First-principles data

Calculations on [Zn(C₆H₅O₂)(H₂O)₄]⁺(aq) = [Zn(C₆H₄O₂)(H₂O)₄](aq) + H⁺(aq) (ligand, in any protonation state: catecholate) with ωB97M-V/SMD//B3LYP-D4 with 12 explicit outer waters (remark: this method missed its lab check; the method's mean absolute error on like measurements is 1.6 log units) yield a pKa at 25 °C of 7.9 and a standard Gibbs energy of reaction at 25 °C of 44.8 kJ/mol. Calculations on the loss of H⁺ and H₂O from the neutral complex [Zn(C₂O₄)(H₂O)₄] to form [Zn(C₂O₄)(OH)(H₂O)₂]⁻ in water (ligand, in any protonation state: oxalate) with PBE0-D3(BJ)/SMD//B3LYP-D4 with 12 explicit outer waters (remark: the same calculation in ωB97M-V/SMD missed its lab check; the method's mean absolute error on like measurements is 2.2 log units) yield a pKa at 25 °C of 6.2. With LC-ωPBE-D3(BJ)/SMD//B3LYP-D4 with no outer waters and a literature proton hydration energy, we obtain for the aqueous equilibrium [Pb(C3H4N2)(H2O)3]²⁺ ⇌ [Pb(C3H4N2)(OH)(H2O)2]⁺ + H⁺ (ligand, in any protonation state: imidazole) (remark: the same calculation in ωB97M-V/SMD missed its lab check; the method's mean absolute error on like measurements is 4.1 log units) a pKa at 25 °C of 8.8. Calculations on the aqueous equilibrium C4H4O5²⁻ ⇌ C4H3O5³⁻ + H⁺ (ligand, in any protonation state: L-malate) with PBE0-D3(BJ)/SMD//B3LYP-D4 with no outer waters and a literature proton hydration energy (remark: the same calculation in ωB97M-V/SMD missed its lab check; the method's mean absolute error on like measurements is 3.8 log units) yield a pKa at 25 °C of 30.0. With PBE0-D3(BJ)/SMD//B3LYP-D4 with no outer waters and a literature proton hydration energy, we obtain for the reaction [VOCl(H₂O)₄]⁺ ⇌ [VOCl(OH)(H₂O)₂] + H₂O + H⁺ in aqueous solution (remark: the same calculation in ωB97M-V/SMD missed its lab check; the method's mean absolute error on like measurements is 4.1 log units) a pKa at 25 °C of 1.2. Calculations on the aqueous equilibrium [Ga(NO3)(H2O)5]²⁺ ⇌ [Ga(NO3)(OH)(H2O)4]⁺ + H⁺ (ligand, in any protonation state: nitrate) with PBE0-D3(BJ)/SMD//B3LYP-D4 with no outer waters and a literature proton hydration energy (remark: the same calculation in ωB97M-V/SMD missed its lab check; the method's mean absolute error on like measurements is 4.1 log units) yield a pKa at 25 °C of -0.9. Calculations on the dissociation C₃H₄N₂ ⇌ C₃H₃N₂⁻ + H⁺ in water (ligand, in any protonation state: pyrazole) with ωB97M-V/C-PCM//B3LYP-D4 with no outer waters and a literature proton hydration energy (remark: the same calculation in ωB97M-V/SMD missed its lab check) yield a pKa at 25 °C of 18.6. With PBE0-D3(BJ)/SMD//B3LYP-D4 with 12 explicit outer waters, we obtain for the acid ionization [MoOF₃(OH)(H₂O)](aq) ⇌ H⁺(aq) + [MoO₂F₃(H₂O)]⁻(aq) (remark: the same calculation in ωB97M-V/SMD missed its lab check; the method's mean absolute error on like measurements is 2.2 log units; a species often fell apart among outer waters) a pKa at 25 °C of -8.7.